{"formula": "Mo2S3Te", "sg": "P-3m1, #164", "case": "P3m1 chemical order, 5% hetero-pairs", "xc": "rev-vdW-DF2", "energy relative to the P3m1 order with 14% unlike pairs [meV/atom]": 5.232}
{"formula": "NbMoCSi", "sg": "P3m1, #156", "case": "P3m1 chemical order, 57% hetero-pairs", "xc": "AM05", "remark": "doubtful: it includes the strain energy of another functional's geometry", "energy relative to the P3m1 order with 14% unlike pairs [meV/atom]": -1.622}